Relaxed structures from a DFT study of an O vacancy near the interface of amorphous ZrO2 on amorphous Al2O3

They can include metastable forms and reference structures, such as a clean host or a free molecule. Learned potentials proposed many of the starting structures, and made any amorphous part.

A periodic cell (Al52O157Zr40), relaxed in HSE06:
249
Lattice="11 0 0 0 11 0 0 0 23.5601" pbc="T T T"
Al 3.278 7.128 0.074
O 0.698 4.498 0.155
Zr 0.016 6.542 0.176
Zr 4.612 2.232 0.429
Zr 1.089 9.456 0.384
O 9.599 3.071 0.519
O 3.731 5.404 0.548
O 7.109 7.241 0.497
O 2.28 0.142 0.579
Zr 8.108 1.79 0.805
Zr 4.46 9.972 1.03
O 10.079 8.262 1.067
Zr 8.037 8.887 1.051
O 1.646 7.554 1.263
O 4.362 7.754 1.42
O 8.551 10.938 1.413
O 7.412 4.977 1.602
O 0.848 1.94 1.679
O 6.293 9.785 1.724
Zr 5.327 5.76 1.899
O 4.342 1.053 1.991
O 4.981 3.652 2.01
O 10.219 5.837 2.113
Zr 10.989 3.804 2.174
O 0.738 9.804 2.38
O 6.953 1.626 2.592
O 3.304 9.851 2.679
Zr 2.06 0.574 2.763
O 1.58 4.311 3.116
Zr 10.649 8.043 3.071
O 8.482 8.942 3.11
Zr 2.977 7.911 3.233
Zr 8.27 5.337 3.405
O 3.924 6.118 3.373
O 6.65 6.692 3.378
Zr 7.406 10.775 3.372
Zr 5.161 2.38 3.605
O 9.466 3.582 3.567
O 1.265 7.064 3.893
O 3.278 1.577 4.112
O 6.943 3.938 4.227
O 9.002 0.677 4.257
O 9.393 6.951 4.388
O 0.966 0.716 4.468
O 6.106 9.618 4.478
Zr 2.658 4.984 4.621
O 4.405 3.911 4.707
Zr 7.471 7.957 4.879
Zr 8.332 2.489 5.027
O 10.93 8.95 4.96
O 3.489 8.407 5.108
O 6.431 1.512 5.181
Zr 10.396 10.809 5.545
O 1.824 3.399 5.672
O 7.524 5.996 5.717
O 8.55 9.552 5.72
Zr 2.316 1.399 5.963
Zr 5.838 4.758 5.994
Zr 10.903 7.157 6.091
Zr 4.781 9.462 6.148
O 1.611 5.937 6.167
O 4.127 0.424 6.311
O 10.02 1.93 6.276
O 10.224 5.178 6.305
O 4.168 5.912 6.466
O 7.754 3.485 6.697
O 6.495 8.339 6.651
O 1.273 10.869 6.784
O 4.897 3.279 7.203
Zr 0.76 4.137 7.234
Zr 5.746 1.427 7.437
Zr 8.52 5.251 7.533
O 1.121 8.104 7.453
O 7.783 0.819 7.635
Zr 7.809 9.716 7.588
O 9.924 10.475 7.608
Zr 2.891 6.909 7.68
O 9.434 7.283 7.676
O 1.59 2.326 7.925
O 5.821 10.375 7.925
O 6.452 5.297 7.972
O 3.781 8.745 7.956
Zr 9.566 1.618 8.254
O 10.039 3.733 8.428
O 1.576 5.46 8.547
Zr 0.748 9.882 8.467
O 4.014 1.015 8.917
Zr 5.133 4.237 9.034
O 6.184 2.428 9.22
O 4.119 6.068 9.448
O 0.016 0.744 9.529
O 8.374 9.25 9.48
Zr 4.331 10.052 9.539
O 8.621 5.58 9.564
Zr 2.282 1.788 9.785
O 3.248 3.649 9.767
O 2.211 10.431 9.806
Zr 9.482 7.44 9.922
O 0.072 8.715 10.049
O 8.969 2.186 10.125
O 5.781 8.519 10.177
O 2.314 7.409 10.304
Zr 2.181 5.337 10.483
Zr 9.627 4.067 10.625
O 0.855 3.759 10.664
O 5.85 10.965 10.691
Zr 5.625 1.903 11.101
O 5.627 4.054 11.068
O 10.637 6.08 11.111
Zr 4.488 7.295 11.099
Zr 7.301 9.624 11.193
Zr 10.216 0.869 11.469
O 3.719 1.627 11.467
O 3.677 9.134 11.453
O 8.463 7.864 11.599
Zr 1.574 8.956 11.571
O 1.311 1.463 11.749
O 8.256 0.332 11.927
O 8.27 4.477 12.143
O 3.266 5.924 12.209
O 6.186 6.574 12.205
O 10.2 2.748 12.26
Al 6.55 4.843 12.278
O 10.977 10.125 12.297
Al 0.902 3.199 12.381
Al 2.747 1.237 12.921
O 6.489 2.105 12.921
Al 10.789 6.292 12.878
O 1.151 7.47 13.016
Al 7.566 7.359 13.121
O 0.697 4.803 13.245
O 6.973 9.108 13.159
O 2.125 10.486 13.406
Al 8.13 1.341 13.511
O 2.222 2.907 13.564
O 9.12 6.332 13.695
O 4.256 0.653 13.827
Al 2.754 6.596 13.811
O 9.838 0.758 13.852
O 6.639 4.637 14.042
Al 8.426 4.571 14.138
O 3.562 8.195 14.133
Al 0.334 10.679 14.071
Al 5.639 1.537 14.393
O 8.666 2.836 14.447
Al 3.591 10.024 14.426
O 7.037 0.465 14.704
O 4.4 5.879 14.67
Al 6.861 9.691 14.833
Al 1.531 4.093 14.868
O 6.782 7.338 14.911
O 0.854 1.2 15.092
Al 10.228 2.129 15.101
Al 4.909 7.548 15.183
Al 5.419 4.626 15.301
O 1.971 5.846 15.278
O 5.188 9.488 15.434
O 10.842 9.638 15.419
O 5.236 2.826 15.549
O 10.84 3.843 15.522
O 8.237 9.184 15.817
O 3.06 10.788 15.947
O 8.441 5.222 15.975
Al 8.207 7.326 16.093
Al 2.187 1.327 16.227
O 2.394 3.178 16.182
O 9.983 7.103 16.404
O 9.62 1.212 16.494
Al 9.34 10.405 16.538
Al 10.253 5.219 16.626
Al 0.119 8.446 16.727
O 4.254 7.375 16.853
Al 2.3 6.293 17.023
O 5.848 4.897 17.055
Al 4.321 10.301 17.181
Al 5.497 2.405 17.317
O 5.274 0.734 17.434
O 7.242 2.849 17.512
Al 7.634 4.658 17.493
O 0.722 5.589 17.563
Al 8.487 1.639 17.739
O 7.33 7.166 17.667
O 10.349 9.7 17.826
O 8.01 10.961 17.803
O 2.467 1.518 17.936
Al 2.534 3.364 17.972
Al 5.581 7.62 17.996
O 9.597 4.393 18.123
O 3.188 5.157 18.079
O 5.518 9.344 18.192
O 2.919 10.016 18.367
O 4.402 3.15 18.577
Al 4.897 4.962 18.636
Al 2.073 8.568 18.809
Al 6.877 10.223 18.89
O 1.145 3.54 19.123
Al 0.129 5.043 19.222
O 7.591 5.102 19.232
O 9.088 2.054 19.311
Al 2.639 0.468 19.436
O 5.289 6.573 19.351
Al 10.674 10.362 19.435
Al 7.979 6.949 19.451
O 0.825 0.626 19.749
O 9.703 6.839 19.687
O 7.638 8.835 19.696
Al 8.79 3.83 19.771
O 0.654 8.96 19.845
O 1.089 6.216 20.199
O 3.004 7.902 20.157
O 6.664 0.41 20.268
Al 0.971 2.305 20.388
O 2.722 1.986 20.451
O 5.308 4.426 20.452
Al 3.941 3.203 20.586
Al 10.98 7.535 20.62
O 9.421 10.787 20.574
Al 8.223 1.272 20.706
O 10.234 4.203 20.744
O 3.716 10.618 20.73
O 7.795 3.033 21.043
Al 2.666 6.3 21.012
Al 5.685 6.072 21.177
O 7.227 6.951 21.164
Al 5.232 0.27 21.434
O 2.951 4.514 21.353
Al 7.209 8.687 21.4
Al 3.919 8.868 21.364
O 5.03 2.216 21.6
O 5.62 9.355 21.685
Al 6.344 3.453 21.843
O 4.289 6.944 21.93
O 0.43 2.397 22.105
O 0.037 8.044 22.325
Al 9.482 10.628 22.323
O 8.421 1.012 22.486
Al 10.321 3.838 22.559
O 6.359 5.061 22.59
O 8.358 9.292 22.595
O 1.927 6.336 22.673
O 9.391 5.481 22.956
O 3.088 8.922 23.042
Al 2.466 4.54 23.123
O 0.013 10.935 23.089
O 5.043 0.341 23.213
Al 1.24 1.533 23.506
O 6.547 2.69 23.507
O 2.742 2.77 23.451
Al 7.721 5.684 23.527

A periodic cell (Al52O157Zr40), relaxed in HSE06:
249
Lattice="11 0 0 0 11 0 0 0 23.5601" pbc="T T T"
O 0.684 4.531 0.111
Zr 10.991 6.564 0.168
Zr 1.083 9.495 0.315
Zr 4.576 2.25 0.441
O 2.273 0.17 0.501
O 9.573 3.087 0.507
O 3.842 5.377 0.477
O 6.967 7.197 0.535
Zr 8.067 1.806 0.771
O 9.864 8.183 0.985
Zr 7.92 8.88 0.976
Zr 4.388 10.017 1.018
O 1.319 7.652 1.445
O 4.288 7.736 1.432
O 8.46 10.937 1.37
O 0.814 1.944 1.629
O 7.402 4.945 1.59
O 6.202 9.772 1.723
Zr 5.364 5.745 1.926
O 4.298 1.03 1.986
O 4.956 3.64 2.052
Zr 10.952 3.803 2.147
O 10.17 5.765 2.075
O 0.54 9.966 2.234
O 6.92 1.635 2.57
O 3.131 9.816 2.607
Zr 1.979 0.595 2.737
Zr 10.611 8.156 2.921
O 1.601 4.3 3.016
O 8.453 8.958 3.055
Zr 2.955 7.872 3.223
Zr 7.392 10.773 3.317
Zr 8.303 5.341 3.381
O 3.91 6.086 3.369
O 6.663 6.671 3.376
Zr 5.153 2.349 3.624
O 9.489 3.582 3.599
O 1.207 7.043 3.94
O 3.244 1.592 4.09
O 6.963 3.951 4.231
O 8.952 0.651 4.28
O 9.437 6.969 4.314
O 0.943 0.718 4.457
O 6.135 9.636 4.476
Zr 2.678 4.854 4.554
O 4.423 3.873 4.761
O 10.985 9.033 4.8
Zr 7.503 7.957 4.867
Zr 8.315 2.493 5.042
O 3.495 8.417 5.045
O 6.416 1.553 5.198
Zr 10.367 10.8 5.547
O 1.705 3.358 5.6
O 7.562 6.011 5.736
Zr 0.178 7.162 5.77
O 8.609 9.458 5.761
Zr 2.316 1.385 5.953
Zr 5.887 4.74 6.034
O 1.761 5.865 6.119
Zr 4.806 9.436 6.14
O 4.159 0.396 6.28
O 10.032 1.913 6.268
O 10.283 5.461 6.489
O 4.283 5.929 6.55
O 6.475 8.297 6.608
O 7.827 3.538 6.698
O 1.303 10.843 6.765
O 4.945 3.242 7.23
Zr 0.762 4.14 7.234
O 1.067 8.032 7.387
Zr 5.772 1.353 7.454
O 7.798 0.761 7.605
Zr 8.508 5.348 7.59
O 9.957 10.425 7.597
Zr 2.948 6.85 7.718
Zr 7.883 9.51 7.665
O 1.696 2.361 7.876
O 3.761 8.717 7.941
O 5.858 10.291 7.941
O 6.473 5.253 8.034
O 8.907 7.524 7.975
Zr 9.53 1.598 8.221
O 10.054 3.713 8.396
Zr 0.785 9.83 8.429
O 1.622 5.41 8.546
O 4.036 0.942 8.863
Zr 5.131 4.179 9.061
O 6.194 2.373 9.249
O 0.082 0.759 9.417
O 4.147 6.035 9.466
Zr 4.378 9.997 9.535
O 8.674 5.542 9.628
Zr 2.352 1.74 9.729
O 8.487 9.509 9.66
O 3.221 3.641 9.828
O 2.242 10.375 9.791
Zr 9.453 7.507 9.989
O 9.017 2.164 10.145
O 0.086 8.752 10.085
O 5.846 8.479 10.189
O 2.309 7.381 10.275
Zr 2.127 5.335 10.526
Zr 9.63 4.064 10.635
O 0.747 3.755 10.719
O 5.881 10.95 10.707
O 5.687 4.022 11.093
O 10.651 6.095 11.117
Zr 4.547 7.236 11.102
Zr 5.709 1.882 11.163
Zr 10.285 0.788 11.332
Zr 7.323 9.666 11.276
O 3.794 1.601 11.424
O 3.713 9.069 11.426
O 1.386 1.429 11.628
O 8.435 7.865 11.647
Zr 1.612 8.942 11.571
O 8.375 0.304 12.094
O 8.339 4.384 12.21
O 3.279 5.897 12.201
O 6.223 6.512 12.242
Al 6.61 4.786 12.326
Al 0.889 3.099 12.394
O 10.967 10.188 12.373
O 10.26 2.425 12.468
Al 2.791 1.201 12.855
Al 10.789 6.268 12.887
O 6.553 2.064 12.984
O 1.182 7.421 12.958
O 0.664 4.74 13.227
Al 7.567 7.339 13.168
O 6.952 9.087 13.214
O 2.183 10.472 13.333
O 2.234 2.855 13.539
Al 8.186 1.207 13.671
O 9.123 6.301 13.716
O 4.291 0.634 13.783
Al 2.757 6.592 13.797
O 6.668 4.565 14.089
O 3.59 8.174 14.099
Al 0.362 10.572 14.136
Al 8.463 4.501 14.211
Al 5.634 1.527 14.411
Al 3.603 10.013 14.405
O 8.717 2.737 14.511
O 9.591 0.318 14.574
O 4.414 5.836 14.655
O 6.961 0.432 14.813
Al 1.509 4.103 14.84
O 6.782 7.332 14.947
Al 6.837 9.655 14.883
O 0.833 1.17 15.028
Al 10.253 2.117 15.243
Al 4.896 7.512 15.176
O 0.364 9.256 15.222
Al 5.418 4.588 15.329
O 1.962 5.847 15.259
O 10.827 3.873 15.528
O 5.158 9.46 15.461
O 5.234 2.769 15.626
O 8.256 9.202 15.844
O 3.119 10.866 15.916
O 8.433 5.173 16
Al 8.205 7.373 16.124
Al 2.166 1.345 16.184
O 2.352 3.179 16.152
Al 9.229 10.657 16.398
O 9.943 7.095 16.457
Al 10.226 5.225 16.654
Al 0.099 8.445 16.688
O 9.823 1.433 16.786
O 4.21 7.329 16.826
Al 2.279 6.317 17.022
O 5.82 4.917 17.068
Al 4.281 10.296 17.189
Al 5.504 2.356 17.399
Al 7.598 4.729 17.546
O 7.216 2.903 17.626
O 0.7 5.595 17.575
O 10.344 9.848 17.598
O 7.971 0.123 17.722
O 5.327 0.663 17.654
O 7.295 7.137 17.66
Al 8.541 1.781 17.846
O 2.446 1.526 17.899
Al 2.485 3.37 17.949
Al 5.537 7.592 17.964
O 3.14 5.139 18.064
O 9.554 4.439 18.172
O 5.455 9.303 18.153
O 2.871 10.025 18.342
O 4.36 3.139 18.572
Al 4.836 4.95 18.62
Al 6.734 10.389 18.742
Al 2.026 8.561 18.763
O 1.097 3.549 19.11
Al 0.107 5.062 19.235
O 7.554 5.173 19.294
O 5.213 6.569 19.321
Al 10.597 10.407 19.287
Al 2.582 0.487 19.404
O 9.133 2.123 19.422
Al 7.959 7.049 19.423
O 7.574 8.966 19.561
O 0.773 0.635 19.695
O 9.662 6.924 19.69
O 0.556 8.99 19.72
Al 8.748 3.903 19.833
O 2.915 7.954 20.185
O 6.623 0.471 20.253
O 1.034 6.242 20.25
O 2.653 2.006 20.433
Al 0.893 2.3 20.353
O 5.245 4.434 20.435
O 9.384 10.791 20.513
Al 3.865 3.228 20.589
Al 10.947 7.603 20.603
Al 8.189 1.301 20.713
O 3.661 10.668 20.711
O 10.206 4.274 20.768
Al 2.621 6.341 21.025
O 7.739 3.056 21.055
Al 5.716 6.094 21.087
O 7.177 7.088 21.092
Al 7.162 8.827 21.26
Al 3.881 8.937 21.319
Al 5.184 0.325 21.416
O 2.891 4.558 21.356
O 4.958 2.25 21.61
O 5.57 9.425 21.638
Al 6.282 3.482 21.825
O 4.322 6.965 21.86
O 0.386 2.414 22.079
O 0.076 8.104 22.315
Al 9.463 10.622 22.26
O 8.415 1.02 22.47
O 6.404 5.105 22.497
O 8.288 9.321 22.537
Al 10.302 3.868 22.552
O 1.988 6.416 22.765
O 9.361 5.519 22.955
O 3.115 8.912 23.042
O 10.991 10.943 23.026
Al 2.464 4.571 23.131
O 5.022 0.371 23.206
O 2.716 2.8 23.447
Al 1.221 1.556 23.458
O 6.499 2.727 23.497
Al 7.697 5.691 23.531
Al 3.509 7.101 23.497

A periodic cell (Al104O315Zr80, charge +2), relaxed in HSE06:
499
Lattice="11 11 0 -11 11 0 0 0 23.5601" pbc="T T T"
Al 1.48 1.705 0.041
Al -3.285 16.707 0.023
Zr -0.009 6.566 0.146
O 0.716 15.515 0.132
O 0.736 4.522 0.21
Al 3.252 7.189 0.168
Zr 0.01 17.54 0.224
Zr 1.082 20.51 0.339
Zr 1.064 9.49 0.413
Zr 4.625 13.277 0.417
O -3.869 7.198 0.496
O -8.708 11.187 0.536
Zr -6.278 13.237 0.494
O -1.374 14.058 0.544
O 3.855 16.366 0.478
O -1.38 3.075 0.611
O 3.739 5.485 0.614
O 6.99 7.233 0.55
O 2.262 11.161 0.598
Zr -2.831 12.729 0.807
Zr 8.095 12.811 0.786
O -0.928 8.28 1.006
Zr -2.989 8.892 0.978
Zr 7.954 8.91 1.039
O -1.121 19.165 1.048
Zr -6.536 9.993 1.059
Zr 4.415 10.041 1.084
O 1.617 7.581 1.297
O -6.663 7.717 1.435
O -2.419 10.892 1.432
O 8.506 10.956 1.362
O 4.333 7.823 1.496
O 1.356 18.642 1.475
O -3.581 4.942 1.591
O -3.587 15.986 1.639
O 0.963 2.026 1.734
O -4.705 9.754 1.722
O 0.839 12.945 1.66
O 6.242 9.845 1.755
Zr -5.644 5.727 1.935
Zr 5.367 5.823 1.933
O -6.657 12.014 2.015
O 4.319 12.082 1.987
O -5.981 14.644 2.043
O 4.984 14.659 2.04
O -0.8 5.869 2.092
O -0.824 16.738 2.118
Zr 0.028 3.856 2.228
Zr -0.028 14.793 2.19
O 0.587 20.967 2.288
O 0.662 9.85 2.381
O 6.926 12.647 2.536
O -7.807 9.801 2.634
O -4.053 12.56 2.57
O 3.24 9.879 2.731
Zr -8.956 11.581 2.79
Zr 2.04 11.613 2.775
Zr -0.403 8.085 3.045
Zr -0.362 19.181 2.956
O -2.527 8.89 3.069
O 8.466 9.009 3.095
O 1.619 15.309 3.057
O 1.603 4.392 3.159
Zr 2.959 18.869 3.234
Zr 2.951 7.922 3.283
Zr -2.719 5.324 3.394
O 3.933 6.135 3.411
O -4.358 6.662 3.391
O 6.672 6.713 3.382
Zr -3.544 10.733 3.42
Zr 7.388 10.816 3.381
Zr -2.677 16.355 3.401
O 3.91 17.088 3.376
O -1.496 3.62 3.614
Zr -5.8 13.34 3.623
Zr 5.178 13.356 3.605
O -1.493 14.604 3.641
O 1.191 7.141 3.952
O 1.209 18.062 3.976
O -7.69 12.544 4.135
O 3.272 12.611 4.112
O -1.948 11.743 4.203
O 9.019 11.7 4.23
O -4.032 14.929 4.23
O 6.96 14.928 4.227
O -1.562 18.005 4.332
O -1.627 6.938 4.388
O -4.941 9.567 4.446
O 6.11 9.616 4.469
O -10.027 11.742 4.484
O 0.973 11.746 4.484
Zr 2.69 15.876 4.591
Zr 2.744 4.949 4.675
O -6.547 14.861 4.744
O 4.429 14.874 4.743
Zr -3.545 7.932 4.868
Zr 7.505 7.98 4.853
O -0.022 20.045 4.851
O -0.156 8.975 4.966
Zr -2.672 13.512 5.047
Zr 8.358 13.495 5.027
O -7.536 8.401 5.088
O 3.472 8.379 5.144
O 6.478 12.463 5.105
O -4.528 12.484 5.191
Zr -0.611 10.846 5.509
Zr 10.379 10.828 5.547
O -2.563 9.686 5.61
O 1.737 14.366 5.633
O 1.839 3.364 5.677
O -3.492 5.982 5.749
O 8.565 9.558 5.73
O -3.445 17.01 5.698
Zr 0.159 18.176 5.798
Zr -0.052 7.12 6.007
Zr -8.66 12.374 5.977
Zr 2.351 12.405 5.977
Zr -5.122 15.735 6.003
Zr 5.849 15.723 6.037
Zr -6.218 9.431 6.144
Zr 4.814 9.433 6.134
O 1.727 16.862 6.15
O 1.627 5.896 6.157
O -0.965 1.922 6.288
O -0.766 5.159 6.309
O -6.849 11.388 6.333
O 4.184 11.401 6.259
O -0.986 12.955 6.309
O 4.164 5.863 6.445
O -0.746 16.447 6.459
O 4.24 16.91 6.539
O -4.487 8.326 6.644
O 6.49 8.291 6.607
O -3.259 3.45 6.702
O -3.221 14.564 6.698
O -9.699 10.833 6.773
O 1.312 10.873 6.775
Zr 0.755 4.086 7.222
O 4.879 14.21 7.215
O -6.07 14.251 7.234
Zr 0.733 15.156 7.22
O 1.121 8.063 7.422
Zr 5.782 12.351 7.423
O 1.075 19.037 7.406
Zr -2.48 5.231 7.519
Zr -3.174 9.718 7.55
O -1.081 10.451 7.543
Zr -5.263 12.39 7.498
Zr -2.528 16.385 7.541
O -1.589 7.287 7.638
Zr 7.871 9.531 7.637
O 9.955 10.433 7.603
O 7.792 11.742 7.602
Zr 2.899 6.869 7.666
O -3.212 11.833 7.696
Zr 2.918 17.857 7.734
O 1.634 2.292 7.93
O 3.799 8.684 7.948
O -5.159 10.332 7.936
O 5.848 10.296 7.932
O 1.611 13.37 7.907
O -2.055 18.554 7.907
O -4.552 5.205 8.025
O -7.234 8.718 7.975
O -4.577 16.308 7.987
Zr -1.477 1.554 8.25
Zr -1.44 12.651 8.268
O -0.969 3.686 8.426
Zr 0.741 9.852 8.395
O -1.012 14.768 8.404
Zr 0.77 20.843 8.433
O 1.602 5.399 8.534
O 1.565 16.412 8.567
O 3.989 11.923 8.812
O -6.948 11.986 8.945
Zr 5.092 15.168 9.045
Zr -5.847 15.187 9.062
O 6.16 13.359 9.215
O -4.792 13.396 9.276
O -2.592 9.25 9.447
O 0.028 11.714 9.444
O 4.113 17.031 9.44
O 0.012 0.724 9.524
O -2.385 5.553 9.534
O 4.129 6.009 9.463
Zr 4.357 9.983 9.502
Zr -6.649 10.025 9.558
O -2.411 16.619 9.592
O 8.452 9.488 9.652
Zr 2.377 12.757 9.709
O 3.279 3.598 9.822
Zr -1.498 7.409 9.833
O 2.214 10.341 9.78
O -8.782 10.414 9.794
Zr -8.742 12.739 9.796
O 3.15 14.655 9.849
O 0.071 8.723 10.027
Zr -1.584 18.555 9.951
O 0.079 19.711 10.047
O -2.107 2.135 10.098
O 5.83 8.449 10.179
O -5.198 8.5 10.207
O -1.892 13.225 10.242
O 2.325 7.366 10.279
O 2.274 18.367 10.275
Zr 2.174 5.287 10.465
Zr 2.05 16.324 10.542
O 0.86 3.676 10.614
Zr -1.39 4.011 10.571
Zr -1.419 15.189 10.568
O -5.083 10.948 10.703
O 5.833 10.917 10.661
O 0.637 14.731 10.759
O -0.355 6.01 11.005
Zr -6.512 7.239 11.068
Zr 4.516 7.231 11.088
Zr 5.796 12.851 11.133
O -5.343 14.997 11.126
O 5.642 15.001 11.059
O -0.391 17.099 11.102
Zr -3.636 9.605 11.159
Zr -5.405 12.861 11.16
Zr 7.264 9.629 11.257
O -7.34 9.082 11.433
O 3.709 9.066 11.43
Zr -0.681 11.844 11.393
Zr 10.18 11.793 11.443
O 3.871 12.607 11.403
O -2.504 7.79 11.522
Zr 1.602 8.994 11.455
O -7.306 12.522 11.49
O 1.445 12.459 11.589
O -2.593 18.853 11.643
Zr 1.56 19.919 11.562
O 1.274 1.393 11.756
O -2.591 11.275 12.015
O 8.188 11.368 11.993
O -2.73 4.463 12.145
O -0.85 2.683 12.186
O 3.268 5.906 12.234
O -4.816 6.535 12.188
O -2.677 15.355 12.206
O 3.236 16.917 12.183
Al 0.848 3.131 12.33
Al -4.457 4.804 12.277
O 6.187 6.497 12.265
O -0.015 10.195 12.318
Al -4.413 15.775 12.331
O -0.042 21.078 12.316
Al 0.923 14.088 12.418
Al -0.281 6.239 12.766
O 1.051 7.454 12.847
Al 2.852 12.204 12.821
Al -8.284 12.184 12.944
O -0.554 13.228 12.879
Al -0.252 17.248 12.879
Al -3.397 7.311 13.034
O -4.52 12.914 12.986
O 6.536 13.162 12.998
O 1.104 18.428 12.995
O -3.892 9.066 13.107
O 0.595 4.74 13.161
O 6.941 9.072 13.228
O 0.717 15.757 13.173
Al -3.458 18.325 13.167
O 2.203 10.468 13.277
O 2.167 2.864 13.527
O -8.891 10.47 13.475
O 2.283 13.846 13.543
Al 2.499 6.716 13.618
Al -2.868 12.137 13.61
Al 8.162 12.362 13.558
O -1.892 6.307 13.692
O -1.912 17.269 13.713
O 4.337 11.573 13.761
Al 2.696 17.586 13.778
O -6.797 11.669 13.922
O 9.874 11.771 13.862
Al -2.575 4.548 14.114
O -4.363 4.638 14.06
O 3.568 8.087 14.126
O -7.557 8.178 14.146
Al 0.399 10.565 14.085
O -4.388 15.542 14.091
Al 0.32 21.655 14.085
Al -2.57 15.462 14.205
Al 3.584 9.983 14.368
Al 5.64 12.52 14.394
O -2.272 2.851 14.473
Al -7.392 9.991 14.486
O -1.432 11.283 14.526
Al -5.342 12.422 14.49
O -2.422 13.694 14.465
O 4.379 16.874 14.578
Al 1.544 4.047 14.779
Al -4.068 9.474 14.812
O -3.985 11.301 14.847
O 7.049 11.47 14.751
Al 1.5 15.087 14.82
O 6.73 7.258 14.949
O -4.187 7.379 14.872
Al 6.835 9.705 14.866
O 1.986 5.782 15.026
O 0.824 12.112 15.023
Al -0.765 13.115 14.988
Al -0.734 2.126 15.144
Al -6.166 7.54 15.136
O 0.426 9.161 15.075
O 0.867 1.175 15.17
O 4.384 5.732 15.242
Al 4.891 7.49 15.227
Al 5.331 15.591 15.231
O 1.942 16.817 15.242
O -5.774 9.364 15.261
O -0.235 14.893 15.393
O -0.229 20.625 15.419
O 5.158 9.432 15.453
O 5.136 13.804 15.512
Al -5.451 15.484 15.484
O -0.093 3.861 15.57
O -2.521 9.138 15.792
O -5.627 13.672 15.751
O 8.186 9.153 15.851
O 3.074 10.805 15.875
O -2.584 5.171 16.02
O -7.866 10.779 16.042
O -2.594 16.152 16.009
Al -2.873 7.093 16.069
Al -2.86 18.307 16.132
O 2.468 3.176 16.152
Al -8.771 12.333 16.244
Al 2.138 12.304 16.171
O 2.286 14.158 16.154
Al -0.671 8.702 16.251
Al -1.946 10.9 16.312
O -1.11 7.043 16.436
O -1.09 18.077 16.429
Al 9.29 10.406 16.546
O 9.575 12.204 16.481
Al -0.563 5.299 16.639
Al 2.886 6.001 16.595
O -1.252 12.576 16.638
Al -0.78 16.181 16.607
Al -0.005 19.453 16.727
O -6.816 7.285 16.79
O 4.08 7.471 16.933
O 5.714 15.877 16.999
Al 2.255 17.279 16.979
Al 4.316 10.28 17.104
O -5.047 15.843 17.197
Al 5.396 13.394 17.283
Al -3.566 4.627 17.407
O 1.098 5.901 17.358
O 5.243 11.717 17.419
O 7.153 13.84 17.408
O 1.556 18.923 17.403
O -0.727 10.012 17.453
Al -6.87 10.429 17.469
Al -5.367 13.321 17.533
O 0.683 16.502 17.534
O -3.796 7.165 17.59
Al -3.297 15.679 17.616
O -3.045 11.214 17.731
Al 8.392 12.636 17.673
O -3.746 18.16 17.701
O 7.946 10.96 17.775
O -5.629 11.646 17.802
O -3.702 13.888 17.793
O -0.681 20.729 17.84
Al -5.534 7.617 17.941
O 2.432 12.508 17.885
Al -2.33 12.844 17.909
Al 2.435 14.359 17.943
Al 2.751 3.313 17.95
O 3.403 5.047 17.981
O -8.377 12.505 17.951
Al 5.51 7.622 18.061
O 3.089 16.138 18.064
O -0.936 4.588 18.239
O -5.65 9.321 18.158
O 5.464 9.347 18.194
O -1.457 15.392 18.16
O 2.882 10.016 18.28
O -8.255 10.12 18.541
O 4.324 14.142 18.545
Al 4.777 15.955 18.595
Al -4.313 10.434 18.73
O -6.498 14.08 18.724
Al -5.972 15.904 18.756
Al 0.61 5.152 18.933
Al 6.817 10.259 18.886
Al 2.143 8.729 19.048
Al 1.978 19.65 18.968
O 1.419 3.617 19.085
O -3.24 5.101 19.058
O 1.077 14.511 19.13
O -1.948 2.14 19.18
Al -0.412 10.409 19.181
Al 0.136 16.057 19.23
O -5.793 6.549 19.283
Al -3.069 7.038 19.321
O -3.413 16.161 19.345
O 5.227 6.58 19.414
Al 2.635 11.515 19.389
Al -0.369 21.473 19.432
O 0.517 8.912 19.521
O -3.483 8.985 19.49
O -1.718 13.103 19.497
Al -3.056 17.997 19.491
Al -8.47 11.589 19.585
O 0.719 0.814 19.732
Al -1.98 3.917 19.699
O -1.41 7.026 19.715
O 7.572 8.864 19.69
O 0.821 11.56 19.695
O -1.33 17.905 19.671
Al -2.204 14.898 19.889
O 0.559 20.053 19.938
O 1.117 6.295 20.172
O 6.628 11.481 20.233
O 1.084 17.289 20.176
O 2.974 18.968 20.221
O 2.983 7.969 20.289
O -4.332 11.482 20.284
O 2.677 13 20.43
Al 0.897 13.249 20.365
O 5.303 15.429 20.378
Al 0.859 2.522 20.475
O -1.576 10.729 20.467
O 9.33 10.866 20.519
O -5.7 15.448 20.548
Al -0.078 7.58 20.566
Al 8.209 12.379 20.638
O -8.37 13.064 20.592
Al 3.904 14.226 20.573
Al -0.081 18.565 20.649
O 3.691 10.63 20.686
Al -2.754 12.272 20.738
Al -7.096 14.226 20.693
O -0.544 3.872 20.81
O -7.309 10.713 20.797
O -0.757 15.327 20.795
O -3.139 3.144 20.961
O -3.833 7.053 20.983
Al 2.642 17.346 21.037
Al -5.293 6.087 21.085
Al 2.666 6.346 21.105
O -3.215 14.035 21.07
Al -3.796 8.796 21.213
O -3.807 17.999 21.206
Al 5.673 6.099 21.267
O 2.935 15.561 21.338
O 2.939 4.578 21.419
Al 7.161 8.732 21.392
Al -7.078 8.959 21.372
Al 5.206 11.334 21.416
Al 3.932 8.922 21.473
Al -5.748 11.318 21.465
O -5.378 9.414 21.633
O 5.026 13.254 21.56
O 5.604 9.432 21.695
O -5.98 13.248 21.681
Al 6.381 14.482 21.765
O -6.654 6.957 21.878
Al -4.647 14.47 21.89
O 4.285 6.994 21.996
O 0.402 13.401 22.086
Al -1.464 10.556 22.215
O 0.517 2.331 22.284
O 0.065 8.092 22.252
Al 9.38 10.66 22.274
O 8.395 12.098 22.437
O 0.029 18.968 22.354
O -4.56 5.104 22.47
O -2.661 9.278 22.505
O -2.495 11.966 22.475
O 8.283 9.325 22.584
Al -0.672 14.865 22.585
O -4.643 16.071 22.646
Al -0.618 3.751 22.655
O 1.915 6.388 22.724
O 2.01 17.4 22.762
O -1.575 5.436 22.911
O 0.037 10.924 23.019
O -1.634 16.48 23.002
O -0.081 21.732 23
O -7.851 8.913 23.068
O 3.08 8.965 23.096
Al 2.485 15.56 23.124
Al 2.504 4.611 23.207
O 4.983 11.384 23.2
O -5.891 11.338 23.25
O 2.746 13.783 23.425
Al -3.252 5.644 23.517
Al 1.241 12.551 23.488
O -4.369 13.679 23.522
O 6.541 13.747 23.456
O -8.119 13.874 23.524
Al 3.519 18.098 23.511
